We ran harmonic transition-state theory on r2SCAN+rVV10//rev-vdW-DF2 on the reaction Si₃H₈* → SiH₃SiHSiH₃* + H* on Si-terminated PtSi(011) (axes b < a < c) precovered with 5.1 F per nm² (A = 1.58 nm²) (remark: the same calculation in rev-vdW-DF2 missed its lab check on clean surfaces' barriers; any barrier to entering the layer is left out) and found that its log10 of the reactive sticking probability at 300 °C, assuming no blocking by the layer is -3.4.
We ran harmonic transition-state theory on rev-vdW-DF2 on the reaction IrCp(CO)2* → Ir(cyclo[CCHCHCHCH])(CO)2* + H* on Ir(111) precovered with 5.6 CO per nm² (A = 1.61 nm²) (remark: this method missed its lab check on clean surfaces' barriers; may be too fast, as any rise to the separated fragments isn't counted) and found that its log10 of the reactive sticking probability at 300 °C, assuming no blocking by the layer is 0.0.
We ran harmonic transition-state theory on optB88-vdW//rev-vdW-DF2 on MoBr₄* dissociation to MoBr₃* + Br* on Al/Mo(110) with 14.3 Al atoms/nm² (A = 1.12 nm²) (remark: the same calculation in rev-vdW-DF2 missed its lab check on clean surfaces' barriers; may be too fast, as any rise to the separated fragments isn't counted) and found that its log10 of the reactive sticking probability at 300 °C is 0.0.
We ran harmonic transition-state theory on rev-vdW-DF2 on the reaction AlI3* → AlI2* + I* on Al/Ni-terminated NiAl(110) precovered with 2.4 dmap per nm² (1.64 nm² cell, dmap: 1-dimethylamino-2-propoxide) (remark: this method missed its lab check on clean surfaces' barriers; the layer has a lower arrangement that the search missed; the saddle has no imaginary mode on a rigid slab; any barrier to entering the layer is left out; may be too fast, as any rise to the separated fragments isn't counted) and found that its log10 of the reactive sticking probability at 300 °C, assuming no blocking by the layer is 0.0.
When the reaction Ru(C6H6)(tmm)* → Ru(tmm)* + C6H6* on Ru(0001) precovered with 10.1 H per nm² (1.59 nm² cell, tmm: trimethylenemethane) is calculated with harmonic transition-state theory on r2SCAN+rVV10//rev-vdW-DF2 (remark: the same calculation in rev-vdW-DF2 missed its lab check on clean surfaces' barriers; the search may have missed a lower arrangement of the layer; any barrier to entering the layer is left out; DFT didn't follow the whole path; may be too fast, as any rise to the separated fragments isn't counted), the log10 of the reactive sticking probability at 300 °C, assuming no blocking by the layer is 0.0.
We ran harmonic transition-state theory on RPBE//rev-vdW-DF2 on the reaction ScCp2Cl* → ScCp2* + Cl* on Al/Sc-terminated Al3Sc(111) precovered with 10.3 H per nm² (A = 2.03 nm²) (remark: any barrier to entering the layer is left out; may be too fast, as any rise to the separated fragments isn't counted) and found that its log10 of the reactive sticking probability at 300 °C, assuming no blocking by the layer is -14.0.
When the decomposition of adsorbed WO₂ to adsorbed WO and adsorbed O on silicon-terminated tetragonal WSi₂(112) with 12.1 preadsorbed oxygen atoms per square nanometer (A = 1.24 nm²) is calculated with harmonic transition-state theory on r2SCAN+rVV10//rev-vdW-DF2 (remark: the same calculation in rev-vdW-DF2 missed its lab check on clean surfaces' barriers; the surface itself rearranges; the layer rearranges into a higher form than its reference, and a lower one may exist; may include a further rebuilding of the surface; any barrier to entering the layer is left out; no saddle, and the path may rise further), the log10 of the reactive sticking probability at 300 °C, assuming no blocking by the layer is 0.0.
When the elementary step Al(N(CH₃)₂)3(ads) → Al(N(CH₃)₂)2(ads) + N(CH₃)₂(ads) on F-precovered RuAl(100) (Al termination, 11.2 F nm⁻²) (A = 1.61 nm²) is calculated with harmonic transition-state theory on r2SCAN+rVV10//rev-vdW-DF2 (remark: the same calculation in rev-vdW-DF2 missed its lab check on clean surfaces' barriers; the barrier may be too high, as the path starts above the reactants' lowest state; the layer rearranges into a higher form than its reference, and a lower one may exist; the search may have missed a lower arrangement of the layer; any barrier to entering the layer is left out; may be too fast, as any rise to the separated fragments isn't counted), the log10 of the reactive sticking probability at 300 °C, assuming no blocking by the layer is 0.0.
When the decomposition of surface-bound TaI₅ to surface-bound TaI₄ and I on Si-terminated TaSi₂(101̄2) bearing an I precoverage of 6.5 per nm² (A = 1.53 nm²) is calculated with harmonic transition-state theory on RPBE//rev-vdW-DF2 (remark: the surface itself rearranges; the search may have missed a lower arrangement of the layer; the barrier may be too low, as DFT didn't follow the whole path; may be too fast, as any rise to the separated fragments isn't counted), the log10 of the reactive sticking probability at 300 °C, assuming no blocking by the layer is -18.6.
We ran harmonic transition-state theory on RPBE//rev-vdW-DF2 on the reaction NiCp2* → Ni(cyclo[CCHCHCHCH])(Cp)* + H* on Ni/Si-terminated NiSi(111) precovered with 3.9 I per nm² (A = 1.54 nm²) (remark: any barrier to entering the layer is left out; may be too fast, as any rise to the separated fragments isn't counted) and found that its log10 of the reactive sticking probability at 300 °C, assuming no blocking by the layer is -16.7.
When Cl loss from SiH₂Cl₂* to form SiH₂Cl* and Cl* on the Si-terminated (111) facet of C54-type TiSi₂ already bearing 5.9 I adatoms per nm² (A = 1.36 nm²) is calculated with harmonic transition-state theory on r2SCAN+rVV10//rev-vdW-DF2 (remark: the same calculation in rev-vdW-DF2 missed its lab check on clean surfaces' barriers; the layer has a lower arrangement that the search missed; the surface itself rearranges; counts from the reactant's rearranged layer; the saddle is mainly another motion than the bond's breaking), the log10 of the reactive sticking probability at 300 °C, assuming no blocking by the layer is -13.1.
When I transfer to the surface (TiI₄* → TiI₃* + I*) on the Al-terminated Al₃Ti(110) slab with a preadsorbed Ti layer of 17.9 atoms nm⁻² (A = 1.4 nm²) is calculated with harmonic transition-state theory on RPBE//rev-vdW-DF2 (remark: the program warned about an electronic state; may be too fast, as any rise to the separated fragments isn't counted), the log10 of the reactive sticking probability at 300 °C is 0.0.
When the reaction SiHCl₃* → SiCl₃* + H* on Si-terminated IrSi(011) (axes b < a < c) precovered with 19.1 Ir per nm² (A = 1.57 nm²) is calculated with harmonic transition-state theory on optB88-vdW//rev-vdW-DF2 (remark: the same calculation in rev-vdW-DF2 missed its lab check on clean surfaces' barriers; may be too fast, as any rise to the separated fragments isn't counted; further bonds break past the saddle), the log10 of the reactive sticking probability at 300 °C is -0.4.
When the reaction Co(tmeda)Cl2* → Co(CH3N(CH2)CH2CH2N(CH3)CH3)Cl2* + H* on Si-terminated CoSi2(111) precovered with 8.1 H per nm² (1.49 nm² cell, tmeda: tetramethylethylenediamine) is calculated with harmonic transition-state theory on RPBE//rev-vdW-DF2 (remark: the layer has a lower arrangement that the search missed; the barrier may be far too high, as the path may not begin at the reactant's lowest pose; may be too fast, as any rise to the separated fragments isn't counted), the log10 of the reactive sticking probability at 300 °C, assuming no blocking by the layer is -22.6.
When the reaction SiH3CH3* → CH3* + SiH3* on Ru/Si-terminated CsCl-type RuSi(110) precovered with 13.4 O per nm² (A = 0.97 nm²) is calculated with harmonic transition-state theory on rev-vdW-DF2 (remark: this method missed its lab check on clean surfaces' barriers; the layer has a lower arrangement that the search missed; the surface itself rearranges; counts from the reactant's rearranged layer; the top may be too high, as its layer is in a higher form than the reactant's; may include a further rebuilding of the surface), the log10 of the reactive sticking probability at 300 °C, assuming no blocking by the layer is -35.7.
We ran harmonic transition-state theory on RPBE//rev-vdW-DF2 on the reaction Nb(CH₃)₃Cl₂* → Nb(CH₃)₃Cl* + Cl* on Si-terminated NbSi₂(101̄2) precovered with 6.5 CH₃ per nm² (A = 1.53 nm²) (remark: the barrier may be far too high, as the path may not begin at the reactant's lowest pose; the surface itself rearranges; the layer rearranges into a higher form than its reference, and a lower one may exist; may include a further rebuilding of the surface; no saddle was found on the path; may be too fast, as any rise to the separated fragments isn't counted) and found that its log10 of the reactive sticking probability at 300 °C, assuming no blocking by the layer is -45.6.